[GGA-PBE] ordered Ga0.375Al0.625N in #8, ε_biax = -1.5% in the (001) plane: CBM effective mass = 0.28 m₀